{"compound": "silver zinc indium sulfide (AgZn3InS5)", "space_group": "P1", "system": "V_Ag^{×} center, Ag-rich", "method": "r2SCAN+rVV10", "defect formation energy [eV]": 1.25}
{"compound": "RbBi4Se7", "space_group": "C2/m", "system": "neutral Se vacancy, Se-rich", "method": "r2SCAN+rVV10", "defect formation energy [eV]": 0.68}
{"compound": "lithium zirconium sulfide (Li4Zr3S8)", "space_group": "R-3m", "system": "V_S^{×} center, S-rich", "method": "r2SCAN", "defect formation energy [eV]": 2.32}
{"compound": "wurtzite cadmium telluride", "space_group": "P6_3mc", "system": "V_Te^{×} center, Te-rich", "method": "r2SCAN+rVV10", "defect formation energy [eV]": 2.85}
{"compound": "anti-ThCr2Si2-type Gd2BiO2", "system": "V_O^{×} center, O-rich", "method": "r2SCAN", "defect formation energy [eV]": 6.22}
{"compound": "Sc2GeO5", "space_group": "C2/c", "system": "V_O^{×} center, O-rich", "method": "r2SCAN", "defect formation energy [eV]": 4.20}
{"compound": "cadmium zinc telluride (CdZn2Te3)", "space_group": "Imm2", "system": "V_Cd^{×} center, Cd-rich", "method": "r2SCAN+rVV10", "defect formation energy [eV]": 2.49}
{"compound": "Mn6Au(P3O10)(P2O7)2", "space_group": "P2_1/m", "system": "V_O^{×} center, O-rich", "method": "r2SCAN+U", "defect formation energy [eV]": 2.13}
{"compound": "NaAlPo2", "space_group": "I4/mcm", "system": "V_Al^{×} center, Al-rich", "method": "r2SCAN+rVV10", "defect formation energy [eV]": 2.87}
{"compound": "lutetium indium oxide (LuInO3)", "space_group": "P6_3cm", "system": "V_Lu^{×} center, Lu-rich", "method": "r2SCAN", "defect formation energy [eV]": 13.89}
{"compound": "Tl2HgSnSe4", "space_group": "I-42m", "system": "neutral Se vacancy, Se-rich", "method": "r2SCAN+rVV10", "defect formation energy [eV]": 1.27}
{"compound": "HgGa4Sb4Te", "space_group": "Cm", "system": "V_Ga^{×} center, Ga-rich", "method": "r2SCAN+rVV10", "defect formation energy [eV]": 1.76}